Calculated properties

Within DFT-r2SCAN, the (210) surface of Ho3AlC3 (space group Pmma) is found to have an E$_{surf}$ of 1.14 J/m2.
Within DFT-r2SCAN, the (100) surface of Fe8Al (space group I4/mmm) is found to have an E$_{surf}$ of 2.26 J/m2.
Within DFT-r2SCAN, a Ti$_6$O(2$\bar{1}$$\bar{1}$2) slab (space group P$\bar{3}$1c) is found to have an E$_{surf}$ of 2.29 J/m2.
Within DFT-r2SCAN, a V$_7$W$_2$Mo$_2$(100) slab (space group C2/m) is found to have an E$_{surf}$ of 3.15 J/m2.
Within r2SCAN+U, a Ba$_3$FeSbO$_7$(010) slab (space group Cmcm) is found to have an E$_{surf}$ of 0.45 J/m2.
The (100) surface of Zn2Sn2As3N (space group C2) was studied in DFT-r2SCAN, where its E$_{surf}$ equals 0.69 J/m2.
Within DFT-r2SCAN, the (31-1) surface of V2Mo2C3 (space group C2/m) is found to have an E$_{surf}$ of 1.77 J/m2.
Within DFT-r2SCAN, a ThCo$_2$Ni$_3$(100) slab (space group Cmmm) is found to have an E$_{surf}$ of 2.09 J/m2.
The (10-1) surface of C14S4F8 (space group P21/c) was studied in r2SCAN+D4, where its E$_{surf}$ equals 0.09 J/m2.
a Fe$_6$GeB$_2$(001) slab (space group C2/m) was studied in DFT-r2SCAN, where its E$_{surf}$ equals 2.03 J/m2.
The (001) surface of Ba2IrO5 (space group Pnma) was studied in r2SCAN+rVV10, where its E$_{surf}$ equals 0.65 J/m2.
Within DFT-r2SCAN, the (201) surface of Mo3B2 (space group P4/mbm) is found to have an E$_{surf}$ of 2.82 J/m2.
a SrPdIn$_3$(112) slab (space group I4mm) was studied in DFT-r2SCAN, where its E$_{surf}$ equals 0.70 J/m2.
The (001) surface of CaMnFeGe2 (space group P4/nmm) was studied in DFT-r2SCAN, where its E$_{surf}$ equals 1.13 J/m2.
Within DFT-r2SCAN, an Au$_2$GaAlS$_4$(101) slab (space group I$\bar{4}$) is found to have an E$_{surf}$ of 0.15 J/m2.
Within DFT-r2SCAN, a tetragonal sodium tetrathiophosphate(110) slab (remark: perhaps lowered by a distortion) is found to have an E$_{surf}$ of 0.34 J/m2.
Within r2SCAN+rVV10, a Cd$_2$Pb$_2$Sb$_3$P(10$\bar{1}$) slab (space group C2) is found to have an E$_{surf}$ of 0.47 J/m2.
The (210) surface of Ca2Ge (space group Pnma) was studied in DFT-r2SCAN, where its E$_{surf}$ equals 0.80 J/m2.
Within DFT-r2SCAN, a Zr$_2$S(100) slab (space group Pnnm) is found to have an E$_{surf}$ of 1.28 J/m2.
Within DFT-r2SCAN, a Ba$_3$NiSb$_2$O$_9$(11$\bar{2}$1) slab (space group P$\bar{3}$m1) is found to have an E$_{surf}$ of 1.10 J/m2.
a Fe$_8$Co$_2$Cu(401) slab (space group C2/m) was studied in DFT-r2SCAN, where its E$_{surf}$ equals 2.49 J/m2.
Within r2SCAN+rVV10, a CsCu$_2$P(116) slab (space group I4$_1$/amd) is found to have an E$_{surf}$ of 0.68 J/m2.
a Mn$_3$Pd$_7$(30$\bar{1}$) slab (space group C2/m) was studied in DFT-r2SCAN, where its E$_{surf}$ equals 1.71 J/m2.
Within r2SCAN+rVV10, a Dy$_3$GaS$_6$(131) slab (space group Cmc2$_1$) is found to have an E$_{surf}$ of 0.86 J/m2.